trigonal Hf2TiNb3N6 (space group P3m1), +1.5% uniaxial strain along [11-20] | GGA-PBEsol | calculated electronic band gap: 0.00 eV
hexagonal SiC (space group P63/mmc) | HSE | calculated electronic band gap: 1.43 eV; vs experimental value: SiC (2H, P63mc): band gap = 3.3 eV (indirect)
Fe2GeS4 (space group Fd-3m), +1.6% biaxial strain in the (001) plane | GGA-PBE | calculated electronic band gap: 0.00 eV; vs experimental value: unstrained Fe2GeS4 (Pnma): band gap = 1.36 eV (direct)
wurtzite ZnS (space group P63mc) | PBE+D3(BJ) | calculated electronic band gap: 2.45 eV; vs experimental value: band gap = 3.91 eV (2H, 2 K, gap at Gamma)
Zr2Se3S3, two-dimensional (2D) nanosheet | r²SCAN | calculated electronic band gap: 0.66 eV
monoclinic Y2AlInN4 (space group Cm) | GGA-PBE | calculated electronic band gap: 1.37 eV
triclinic TiSi2GeO8 (space group P-1), at 12 GPa | r²SCANh | calculated electronic band gap: 3.19 eV
CoPdPt2Ge2Si2 (space group I4mm), +1% biaxial strain in the (001) plane | PW91 | calculated electronic band gap: 0.00 eV
HfVSe2Te2, two-dimensional (2D) nanosheet, on the lattice of HfTaSe2Te2 | rVV10 | calculated electronic band gap: 0.00 eV
rhombohedral SnSb2S2Te2 (space group R3m), +2.4% biaxial strain in the (0001) plane | HSE (remark: doubtful: the step to a band edge, which was taken from another method's bands, may not hold here) | calculated electronic band gap: 0.29 eV
tetragonal SnPb3O4 (space group I4mm), -2.4% biaxial strain in the (001) plane | HSE | calculated electronic band gap: 1.16 eV
rutile TiO2, +2% uniaxial strain along [001] | HSEsol | calculated electronic band gap: 3.25 eV; vs experimental value: unstrained TiO2 (rutile, P42/mnm): band gap = 3.0 eV (bulk)